DFT results

Ti3V2O8 (space group P42/nnm) by r²SCAN+U -> magnetic moment 0.0 μ_B/atom
CrZr2AsSe4 (space group P3m1) by r²SCAN+rVV10 -> magnetic moment 0.0 μ_B/atom
CuMgAlTe3 (space group P2221) by r²SCAN+rVV10 -> magnetic moment 0.0 μ_B/atom
NaTh2AgSb2O2 (space group P-4m2) by DFT-r2SCAN -> magnetic moment 0.0 μ_B/atom
Ag2ScRuO5 (space group P21/c) by DFT-r2SCAN -> magnetic moment 0.0 μ_B/atom
Ge3As6S (space group P21/m) by r²SCAN+rVV10 -> magnetic moment 0.0 μ_B/atom
TiTaO4 (space group P-1) by r²SCAN+U -> magnetic moment 0.0 μ_B/atom
Mo3N2H (space group P63/mmc) by DFT-r2SCAN -> magnetic moment 0.0 μ_B/atom
SrScRhS4 (space group Pnma) by DFT-r2SCAN -> magnetic moment 0.0 μ_B/atom
SiBr4 (space group Pbcn) by DFT-r2SCAN -> magnetic moment 0.0 μ_B/atom
In2SiTe5 (space group P-3m1) by r²SCAN+rVV10 -> magnetic moment 0.0 μ_B/atom
IrVO3 (space group P-1) by r²SCAN+U (remark: the magnetic order is undecided) -> magnetic moment 0.2 μ_B/atom
V3MnB8 (space group P6/mmm) by DFT-r2SCAN -> magnetic moment 0.0 μ_B/atom
Ca5Hf3Ge6SiTeO28 (space group Pm) by DFT-r2SCAN -> magnetic moment 0.0 μ_B/atom
RuV2O5 (space group C2/c) by r²SCAN+U (remark: the magnetic order is undecided) -> magnetic moment 0.2 μ_B/atom
CoAlB3O7(OH) (space group P-43m) by DFT-r2SCAN -> magnetic moment 0.0 μ_B/atom